Computed values

When a neutral Au antisite on the Ag site (Au(Ag)) in tetragonal Au5AgSb (P4/mmm) (28-atom cell) is calculated with MS-B86bl, the near-Fermi-level density of states (DOS, window half-width ≈ 0.4 eV) is 0.366 states/eV per atom. When a neutral Zn antisite on the Y site (Zn(Y)) in tetragonal Y2AuZn7 (P-4m2) (30-atom cell) is calculated with HSE06 hybrid DFT, the near-Fermi-level density of states (DOS, window half-width ≈ 0.4 eV) is 0.413 states/eV per atom. When orthorhombic SrCaMg2Ag4 (Pmm2) is calculated with r2SCAN meta-GGA, the near-Fermi-level density of states (DOS, window half-width ≈ 0.4 eV) is 0.446 states/eV per atom. When an Ag-on-Pt substitution (Ag(Pt)) in tetragonal FePt2Ni9 (P4/mmm) (1 in 8) is calculated with GGA-PBEsol, the near-Fermi-level density of states (DOS, window half-width ≈ 0.4 eV) is 1.246 states/eV per atom, the spin polarization near the Fermi level is -50.20 %, the total magnetization of the cell is 36.69 Bohr magnetons and the largest local magnetic moment (spin contribution) is 2.871 Bohr magnetons. We ran GGA-PBEsol on a Cr-on-Cu substitution (Cr(Cu)) (next to 4 Al and 4 Cu) in D03 Cu3Al (1 in 24) and found that its near-Fermi-level density of states (DOS, window half-width ≈ 0.4 eV) is 0.322 states/eV per atom, its spin polarization near the Fermi level is -16.06 % and its largest local magnetic moment (spin contribution) is 2.686 Bohr magnetons. We ran optPBE-vdW on Zr substituting for Hf in HfTi4C2N3 (I4mm) (1 in 5) and found that its near-Fermi-level density of states (DOS, window half-width ≈ 0.4 eV) is 0.335 states/eV per atom. We ran GGA-PBEsol on a K-on-Sr substitution (K(Sr)) in cubic perovskite SrFeO3 (Pm-3m) (1 in 8) and found that its near-Fermi-level density of states (DOS, window half-width ≈ 0.4 eV) is 0.255 states/eV per atom, its spin polarization near the Fermi level is -26.27 % and its largest local magnetic moment (spin contribution) is 2.486 Bohr magnetons. We ran r2SCAN meta-GGA on orthorhombic Sr3CaAu8Al4 (Imm2) and found that its near-Fermi-level density of states (DOS, window half-width ≈ 0.4 eV) is 0.412 states/eV per atom and its alloy formation enthalpy from the P63/mmc parent compounds CaAu2Al and SrAu2Al is 7.754 meV per atom. We ran rVV10 on monoclinic ordered PtSe1.4Te0.6 (Cm) and found that its near-Fermi-level density of states (DOS, window half-width ≈ 0.4 eV) is 0.344 states/eV per atom. When the neutral Ga self-interstitial (Ga(i)) in monoclinic Ba2Mg2Ga (C2/c) (40-atom cell) is calculated with r²SCAN+SOC, the near-Fermi-level density of states (DOS, window half-width ≈ 0.4 eV) is 0.607 states/eV per atom. We ran r2SCAN meta-GGA on a Cl-on-N substitution (Cl(N)) (site 1 of 2) in tetragonal Hf4CN2 (I-4m2) (1 in 10) and found that its near-Fermi-level density of states (DOS, window half-width ≈ 0.4 eV) is 0.448 states/eV per atom. When a B-on-C substitution (B(C)) (next to 3 Nb and 2 Ta) in hexagonal ordered Ta0.5Nb0.5C (P-6m2) (1 in 16) is calculated with DFT-LDA (remark: doubtful), the near-Fermi-level density of states (DOS, window half-width ≈ 0.4 eV) is 0.384 states/eV per atom. We ran SG4 on a Ni-on-Zn substitution (Ni(Zn)) (site 1 of 3) in orthorhombic Sr2Ag3Zn4Sn (C222) (1 in 12) and found that its near-Fermi-level density of states (DOS, window half-width ≈ 0.4 eV) is 0.463 states/eV per atom. When the neutral Al self-interstitial (Al(i)) in tetragonal Ca2AgGa3Al4 (P-4m2) (30-atom cell) is calculated with GGA-PBEsol, the near-Fermi-level density of states (DOS, window half-width ≈ 0.4 eV) is 0.286 states/eV per atom. We ran r²SCAN+D3(BJ) on monoclinic Ta2Mo2Se7Te (Pm) and found that its near-Fermi-level density of states (DOS, window half-width ≈ 0.4 eV) is 0.534 states/eV per atom. When orthorhombic Zr2Ir3Ni3 (Pmmm) is calculated with DFT-LDA, the near-Fermi-level density of states (DOS, window half-width ≈ 0.4 eV) is 0.826 states/eV per atom.